DFT results

MACE-MPA-0 (machine-learned potential) predicts that the TiPdSi2(100) surface (Pmn2_1, orthorhombic) (5.9 Å thick) has a surface energy of 1.29 J/m².
PBE+D3 predicts that a chlorine-for-bromine substitution (ClBr) in Cu2SeBr (R3m, rhombohedral) (dopant: Cl, 25%) has a density of states within about 0.4 eV of the Fermi level of 0.543 states/eV per atom.
PBE+D3(BJ) gives an iodine-for-tellurium substitution (ITe) in InNbSe2Te2 (P2/m, monoclinic) (dopant: I, 12.5%) a lattice constant a of 6.178 Å, a lattice constant b of 3.773 Å, a lattice constant c of 6.910 Å, a mean distance from the doped site to its 3 nearest neighbours of 3.049 Å and a change in volume per atom of 2.618 %.
optB86b-vdW gives a (001) slab of molybdenum disilicide (MoSi2) (~8 Å thick) a density of states within about 0.2 eV of the Fermi level of 0.471 states/eV per atom.